1. Fe6IrAl (space group C2/m): HSE06 density of states within about 0.4 eV of the Fermi level 0.250 states/eV per atom, spin polarisation near the Fermi level 2.70 %, largest spin moment on one atom 3.295 μB
2. Tl2CdGeS4 (space group I-42m, no. 121), (0 0 1) surface, 6.5 Å slab: PBEsol surface energy 0.79 J/m2
3. WMoRuNi intermetallic (space group Pmmm, no. 47): r2SCAN density of states within about 0.4 eV of the Fermi level 0.604 states/eV per atom
4. molybdenum rhenium selenide (MoReSe4) (space group Pmmn, no. 59), two-dimensional structure, layer count 1: r2SCAN+SOC (remark: doubtful: it includes the strain energy of another functional's geometry) formation energy -0.42 eV/atom
5. BaCaSb (space group P4/nmm), (100) surface, 12.3 Å film: r2SCAN mean distance to the nearest neighbour 3.295 Å, distance between the film's outermost nuclei 11.41 Å, shortest distance between two atoms 3.133 Å
6. Mg4LaZn8 (space group C2/m), Cd substituting for Mg, 1 in 8: PBEsol density of states within about 0.4 eV of the Fermi level 0.292 states/eV per atom
7. Cs2Sb2Al2O7 (space group P-3m1, no. 164): r2SCAN lattice constant a 5.725 Å, lattice constant c 8.955 Å
8. HfRhAl intermetallic (space group Pnma, no. 62), (0 0 1) surface, 11.2 Å slab: rev-vdW-DF2 (remark: doubtful: it includes the strain energy of another functional's geometry) surface energy 2.12 J/m2
9. KAsF6 (space group C2/m), (001) surface, 4.2 Å film: PBEsol ionization energy 9.40 eV
10. titanium tin selenide (TiSn4Se10), neutral vacant selenium site (site 5 of 5) in a sheet, 30-atom supercell, elemental reference states: PBEsol formation energy 0.98 eV
11. niobium nickel arsenide (NbNiAs), thin (100)-oriented layer, roughly 9 Å in thickness, outermost As sites occupied by Sb: HSE06 work function 4.83 eV
12. Ta4NbW3Ir2 intermetallic (space group Amm2, no. 38): HSE06 volume 16.5 Å³/atom
13. HfTaSeTeS2 (space group Pm, no. 6): r2SCAN density of states within about 0.4 eV of the Fermi level 0.401 states/eV per atom
14. nickel aluminum selenide (Ni5AlSe2) (space group I4/mmm, no. 139), two-dimensional structure, N = 2 layers: HSE06+D3(BJ) density of states within about 0.2 eV of the Fermi level 0.269 states/eV per atom
15. palladium nickel telluride (Pd2NiTe6) (space group C2/m, no. 12), (0 1 0) surface, 8.0 Å slab: PBEsol work function 4.68 eV
16. europium tin fluoride (EuSnF7) (space group P21, no. 4): r2SCAN largest spin moment on one atom 5.940 μB